Simulation summary

According to r2SCAN, BaAgSn3 (space group I4mm) has a V/N of 29 Å³/atom.

At the HSE06 level, monoclinic K3PdIn2O6 (space group C2/m) shows a max abs(m) in Pd atomic spheres of 0.57 μ_B and a max abs(m) in O atomic spheres of 0.15 μ_B.